We ran PBEsol on HSE06 geometries on B on Si's site next to Mg on Si's site in β-Si3N4 (P63/m) (charge 0, spin 1/2, about C1 symmetry, nucleus: N with 2 Si at 1.63 to 1.66 Å and 1 Mg at 1.95 Å, 2.63 Å from the atom with the most spin) and found that its isotropic hyperfine parameter A_iso of ¹⁴N is 4.49 MHz, its dipolar hyperfine coupling T of ¹⁴N (A∥ = A_iso + 2T) is 3.89 MHz, its ¹⁴N nuclear quadrupole coupling constant is 1.11 MHz and its integrated spin magnetization in the atom's Voronoi volume is 0.076 electrons.
We ran r2SCAN on HSE06 geometries on W_{Hf}-V_{O} in m-hafnium dioxide (charge +1, spin 1/2, on the O site with 4 Hf at a mean 2.20 Å, about C1 symmetry, nucleus: O with 1 W at 1.94 Å and 2 Hf at 2.13 to 2.16 Å, 1.94 Å from the atom with the most spin) (remark: in a test radical the isotropic part was over 25% off the all-electron value) and found that its ¹⁷O A_iso is -4.28 MHz and its ¹⁷O anisotropic hfi parameter (A∥ − a)/2 is -7.45 MHz.
When the reaction CH2CH* → CH2C* + H* on Al-terminated D023-ZrAl3(110) is calculated with optB88-vdW//rev-vdW-DF2 (remark: the same calculation in rev-vdW-DF2 missed its lab check), the forward barrier E_a,fwd, referenced to the adsorbed reactant is 0.84 eV.
When a Ga atom (bonded to 4 O; 2.73 Å from the defect) at an O vacancy holding one H (charge -1; as H on metal; the missing O was bonded to 3 Ga; nearest metals Ga at 1.6 Å, Ga at 1.7 Å, Ga at 2.1 Å, Ga at 3.4 Å and Ga at 3.5 Å) in amorphous In-Ga-Zn oxide (In:Ga:Zn = 1:4:1) is calculated with LAK on r2SCAN geometries (remark: such values missed their lab check; a learned potential made the glass; metals trap two of the electrons, and in HSE06 such forms are almost never as stable as charge +1), the ⁷¹Ga quadrupole coupling constant (C_Q) is 15.2 MHz.
We ran a mean-field microkinetic model on rev-vdW-DF2 (worse than guessing on published processes) on thermal ALD of HfSi on Si-terminated HfSi(210) (axes b < c < a) from Hf(CH3O)(MeCp)2(CH3), then SiHCl3, then H2 (doses: 10 Pa for 2 s then 100 Pa for 10 s then 100 Pa for 10 s, with 5 s purges) (remark: this model missed its lab check; the model has no sink for the precursor's carbon, so any that stays limits growth; some by-products' volatility is assumed; no growth of HfSi, with solid C favoured; that may be false, as this functional puts deposition too far uphill) and found that its net GPC (Hf, 100 °C) is 0.00 atoms/nm² and its net GPC (Si, 100 °C) is 0.00 atoms/nm².
We ran PBEsol on HSE06 geometries on Be_{C}-O_{C} in diamond (carbon) (charge +1, spin 1/2, about Cs symmetry, nucleus: C with 4 C at 1.53 to 1.55 Å, 2.42 Å from the atom with the most spin) and found that its isotropic HFCC for ¹³C is 10.6 MHz, its dipolar part of the ¹³C hyperfine interaction, (A∥ − A_iso)/2 is 4.12 MHz and its integrated spin magnetization in the atom's Voronoi volume is 0.029 electrons.
When an In atom (bonded to 5 O; 3.90 Å from the defect) at an O vacancy holding one H (charge +1; as H on metal; the missing O was bonded to 3 In and 2 Zn; nearest metals Zn at 1.9 Å, In at 2.1 Å, In at 2.5 Å, In at 2.7 Å and Zn at 2.7 Å) in a-InZnO (In:Zn = 1:2) is calculated with r2SCAN (remark: not checked against measurements; a learned potential made the glass; without the cell's charged background, about 0.2 eV higher per unit of positive charge; with the core hole its sign may differ), the ΔE_B(In 1s, initial state) with respect to the pristine-film In average is 0.25 eV and the initial-state In 1s core-level shift (CLS) from the same atom's binding energy in the pristine structure is -0.03 eV.
We ran r2SCAN on an O atom (neighbours Ga at 1.89 Å (which has 4 O), Ga at 1.91 Å (5 O), Ga at 2.05 Å (5 O); 2.55 Å from the defect) at an O vacancy (charge +2; the missing O was bonded to 3 Ga and 1 Zn; nearest metals Ga at 1.9 Å, Ga at 2.3 Å, Zn at 2.5 Å, Ga at 2.8 Å and Ga at 3.0 Å) in amorphous Ga-Zn oxide (Ga:Zn = 5:1) (remark: not checked against measurements; a learned potential made the glass; includes a lasting rearrangement of the glass; without the cell's charged background, about 0.2 eV higher per unit of positive charge; with the core hole its sign may differ) and found that its ΔE_B(O 1s, initial state) with respect to the pristine-film O average is 0.71 eV and its initial-state O 1s core-level shift (CLS) from the same atom's binding energy in the pristine structure is 0.60 eV.
We ran RPBE//rev-vdW-DF2 on NH3 adsorbed on Ir(111) precovered with 7.8 CO per nm² (1.03 nm² cell) (remark: the same calculation in rev-vdW-DF2 missed its lab check on clean surfaces) and found that its adsorption energy E_ads (negative = bound) is -0.08 eV and its change in adsorption energy relative to the clean surface (positive = weaker binding) is 0.65 eV.
When inward diffusion of O at the Rh(111) surface (the most weakly bound atom of an adsorbed layer of 14.2 O atoms/nm² (8 per cell), with the others left on the surface, from its most stable site on the surface to that up to 2.15 Å deep) is calculated with r2SCAN+rVV10 on rescaled rev-vdW-DF2 geometries (remark: not checked against measurements; the slab may have a lower magnetic state; the saddle leads to a state with a displaced host atom), the overall ΔE‡ (no ZPE correction) is 2.75 eV.
We ran PBEsol on polar orthorhombic ZrO2 (space group Pca2_1) with 3.12% of the cations replaced by Sc and 3.12% by V (stress-free, one SQS (Zr30ScVO64), homogeneous switching, polar layers become spacers and spacers become polar) (remark: the same calculation in r2SCAN+rVV10 missed its lab check; real films switch at far lower fields) and found that its forward-switching intrinsic E_c, from the steepest gradient of the energy–polarization path is 8.9 MV/cm and its ideal coercive field from the steepest point of the switching energy profile, backward is 8.6 MV/cm.
When the In_{Bi} defect in rhombohedral bismuth triselenide is calculated with DD-RSH-CAM (remark: a further charge may be stable; this method missed its lab check), the stable dopant charge state q (the only one) is 0.00 e.
We ran PBEsol on the band of the O-H stretch of hydrogen-bonded OH bonded to Si (one mode per cell) at the reacting site after the step O-H* + (O)2Hf(NEtMe)2* → (O)3Hf(NEtMe)* + HNEtMe (earlier: Hf(NEtMe)4 binds at O-H and loses NEtMe as HNEtMe, then the grafted group loses NEtMe as HNEtMe to another O-H) on OH-terminated amorphous SiO2 (4.1 OH nm⁻²) (in-plane cell area of 1.5 nm²) (remark: not checked against measurements; one small patch, and a learned potential made the glass; the product may have lower forms) and found that its IR intensity per cell with the field normal to the surface is 6.7 km/mol.
We ran r2SCAN+rVV10 on MeOH adsorbed on a free monolayer of MoSe2 (non-dissociative adsorption, θ = 0.66 nm⁻²) (remark: not checked against measurements) and found that its adsorption energy (negative if bound) is -0.24 eV.
We ran PBEsol on r2SCAN geometries on La migration by the vacancy mechanism in Ni3Si (Pm-3m) (on Ni's site, paired with a vacancy of Ni) (remark: the same calculation in r2SCAN missed its lab check; an upper bound) and found that its activation energy of diffusion at a fixed vacancy concentration is 0.24 eV.
When HCOOH(ads) on PhEt/Ru(10-15) (PhEt coverage 1.8 nm⁻²) (1.69 nm² cell, PhEt: ethylbenzene) is calculated with RPBE//rev-vdW-DF2 (remark: the same calculation in rev-vdW-DF2 missed its lab check on clean surfaces; an adsorbed state may be short-lived), the adsorption energy E_ads (negative = bound) is -0.32 eV.
We ran HSE06-D3(BJ)//r2SCAN+rVV10 on the reaction O-InMe2* + H2O2 → O-InMe(OMe)* + H2O (oxidant's insertion; following O-H* + InMe3 → O-InMe2* + CH4; the grafted In is bonded to one O and one OH of the surface) on hydroxylated bixbyite In2O3(111) with 3.4×10¹⁴ cm⁻² bridging OH groups (A = 1.78 nm² per surface cell) (remark: not checked against measurements; other bonds change too) and found that its overall reaction energy, from separated reactants to separated products is -2.84 eV, its pre-desorption reaction energy, from separated reactants to adsorbed products is -3.66 eV and its desorption energy of the volatile product is 0.82 eV.
When the W_{i} defect in stibnite antimony(III) sulfide is calculated with HSE06 (remark: a lower state may be missing; spin-orbit coupling matters here, and is left out; less sure for a partly filled d or f shell; this method missed its lab check), the transition level (+5/+3) above E_v is 0.84 eV, the transition level (+5/+3) below E_c is 1.00 eV, the transition level (0/-2) above E_v is 1.44 eV and the transition level (0/-2) below E_c is 0.40 eV.
We ran r2SCAN on r2SCAN+rVV10 geometries on intact adsorbed HBr on clean (-111) face of ZrO2 in the monoclinic phase (at a coverage of 0.75/nm²) (remark: at best metastable, as a reacted form is lower) and found that its vacuum level (VL) shift due to the adsorbate, referenced to the adsorbate-free surface is -0.29 eV.
We ran r2SCAN+rVV10 on SiHMe3 adsorbed on bare rutile SnO2(110) (coverage 0.78 per nm², reacted: split into SiC2H6 (on O) and CH4 (unbound), 1 Si-H and 1 Si-C bonds opened and 1 C-H bond formed) (remark: not checked against measurements; electrons probably enter the slab's conduction band, so it's sensitive to the cell and method; depends on the slab's thickness; other products may be lower) and found that its reactive chemisorption energy, gas-phase reference (negative = exothermic) is -3.47 eV.
We ran r2SCAN+rVV10 on the etch step (*C)3Si• + BCl3(g) → (*C)3SiCl + BCl2(g) (the dangling bond taking Cl from BCl3) on H-covered 4H-SiC(0001) with one adatom bound to each topmost Si (simulation cell of 0.98 nm²) (remark: on the hexagonally stacked one of this polytype's two terraces) and found that its bond length d_Si–Cl in the product for the bond formed in the reaction is 2.07 Å.
We ran PBEsol on a single Cu atom adsorbed on the Pt(111) surface at a biaxial tensile strain of 3% and found that its nearest Pt neighbor distance in the transition-state geometry of the most favorable hop is 2.39 Å, its z_TS − z_top(clean) for the lowest-barrier hop is 1.74 Å, its Bader charge at the transition state of the lowest-barrier hop is 0.32 e and its absolute value of the Hirshfeld-projected spin moment on the adatom, easiest-hop TS is 0.00 Bohr magnetons.
We ran r2SCAN + Landauer transport on C at the Σ19 (116)[1-10] symmetric tilt grain boundary in bcc W (interstitial, 1.62 solute atoms per nm²) (remark: this method missed its lab check on pure metals' clean boundaries; the functionals differ widely on the added resistance; may not be converged) and found that its excess specific resistance relative to the clean boundary is -0.16 fΩ m², its resistance-area product is 1.15 fΩ m², its mean electron reflectivity is 50.1 % and its area-normalised Landauer conductance, G/A is 0.4377 ×10¹⁵ S/m².
We ran rev-vdW-DF2 on H transfer from adsorbed CH3CHCHC to the Ni/Si-terminated NiSi(010) surface (unit cell with b < a < c) to give CH2CHCHC* and H* (remark: this method missed its lab check) and found that its forward barrier E_a,fwd, referenced to the adsorbed reactant is 1.07 eV.